DFT results

Formula	Symmetry	Theory	Result
RuPtAg	P4/nmm	DFT (r2SCAN)	4d-projected local density of states at the Fermi level per eV per ruthenium atom 1.05; 5d-projected local density of states at the Fermi level per eV per platinum atom 0.47; 4d-projected local density of states at the Fermi level per eV per silver atom 0.061
SrCo3Ge2	P6_3/mmc	DFT (r2SCAN)	4d-projected local density of states at the Fermi level per eV per strontium atom 0.34; 3d-projected local density of states at the Fermi level per eV per cobalt atom 0.69; 4s-projected local density of states at the Fermi level per eV per germanium atom 0.018; 4p-projected local density of states at the Fermi level per eV per germanium atom 0.25
Sr2IrC	Immm	r2SCAN+rVV10	4d-projected local density of states at the Fermi level per eV per strontium atom 0.50; 5d-projected local density of states at the Fermi level per eV per iridium atom 0.34; 2p-projected local density of states at the Fermi level per eV per carbon atom 0.27
Sc6Rh7Ga16	Fm-3m	DFT (r2SCAN)	3d-projected local density of states at the Fermi level per eV per scandium atom 1.11; 4d-projected local density of states at the Fermi level per eV per rhodium atom 0.51; 4s-projected local density of states at the Fermi level per eV per gallium atom 0.050; 4p-projected local density of states at the Fermi level per eV per gallium atom 0.26
YPdCuGa2	I-4m2	DFT (r2SCAN)	4d-projected local density of states at the Fermi level per eV per yttrium atom 0.99; 4d-projected local density of states at the Fermi level per eV per palladium atom 0.32; 3d-projected local density of states at the Fermi level per eV per copper atom 0.17; 4s-projected local density of states at the Fermi level per eV per gallium atom 0.051; 4p-projected local density of states at the Fermi level per eV per gallium atom 0.52
GeSb3Te6	P2_1/m	r2SCAN+rVV10	4s-projected local density of states at the Fermi level per eV per germanium atom 0.12; 4p-projected local density of states at the Fermi level per eV per germanium atom 0.086; 5s-projected local density of states at the Fermi level per eV per antimony atom 0.11; 5p-projected local density of states at the Fermi level per eV per antimony atom 0.056; 5s-projected local density of states at the Fermi level per eV per tellurium atom 0.006; 5p-projected local density of states at the Fermi level per eV per tellurium atom 0.43
Sc5P2	P-1	DFT (r2SCAN)	3d-projected local density of states at the Fermi level per eV per scandium atom 0.87; 3p-projected local density of states at the Fermi level per eV per phosphorus atom 0.064
Y3Pt3In2Sn	Amm2	DFT (r2SCAN)	4d-projected local density of states at the Fermi level per eV per yttrium atom 0.62; 5d-projected local density of states at the Fermi level per eV per platinum atom 0.16; 5s-projected local density of states at the Fermi level per eV per indium atom 0.020; 5p-projected local density of states at the Fermi level per eV per indium atom 0.50; 5s-projected local density of states at the Fermi level per eV per tin atom 0.017; 5p-projected local density of states at the Fermi level per eV per tin atom 0.33